DFT results

Q: What does r2SCAN+rVV10 give for one H2 molecule on free-standing monolayer 1H-MoS2 with one S vacancy in the upper face (in its physisorption well on the upper side) (remark: the molecule can also react with the sheet)?
A: The height of its centre of mass above the sheet's mid-plane is 3.81 Å, the lateral offset d_∥ of the centre of mass relative to the defect centre is 0.02 Å, the acute angle between the molecule's axis and the sheet's normal is 24 degrees, the net charge of the molecule from Bader analysis is -0.01 e, the shortest H(molecule)–Mo(sheet) distance is 3.83 Å and the shortest H(molecule)–S(sheet) distance is 3.49 Å.

Q: What does r2SCAN+rVV10 give for one H2 molecule on free-standing monolayer h-BN with a ten-atom hole (two fused rings) whose 8 rim atoms each carry one H (the relaxed defect's two sides differ, and one is called the upper, in its physisorption well on the upper side)?
A: The height of its centre of mass above the sheet's mid-plane is 1.75 Å, the lateral offset d_∥ of the centre of mass relative to the defect centre is 0.20 Å, the acute angle between the molecule's axis and the sheet's normal is 55 degrees, the net charge of the molecule from Bader analysis is 0.00 e, the shortest distance from the molecule's H to the sheet's H is 2.53 Å and the H-H bond length in the molecule is 0.744 Å.